Simulation summary

Formula	Symmetry	System	Functional	Result
Ag2BeSnS4	I-42m	-	r²SCAN	maximum Pockels coefficient r$_{max}$ 1.38 pm/V; largest EO figure of merit n³r 23.9 pm/V; largest electro-optic n³r normalised to the permittivity along the field 2.39 pm/V
BeF2	P6222	electrons	HSE06 + spin-orbit coupling	900 K Seebeck coefficient when doped to 1e+18 carriers per cubic centimeter -584 μV/K; 900 K Seebeck coefficient when doped to 1e+19 carriers per cubic centimeter -387 μV/K; 900 K Seebeck coefficient when doped to 1e+20 carriers per cubic centimeter -198 μV/K
Pd3Bi2S2	I213	-	PBEsol + spin-orbit coupling	median phonon energy weighted by contribution to the resistivity at 77 K 6.6 meV
HfP$_{2}$S$_{6}$	Fdd2, No. 43	mobile electrons	HSE06 + spin-orbit coupling	900 K Seebeck coefficient when doped to 1e+18 carriers per cubic centimeter -737 μV/K; 900 K Seebeck coefficient when doped to 1e+19 carriers per cubic centimeter -539 μV/K; 900 K Seebeck coefficient when doped to 1e+20 carriers per cubic centimeter -340 μV/K; 900 K Seebeck coefficient when doped to 1e+21 carriers per cubic centimeter -142 μV/K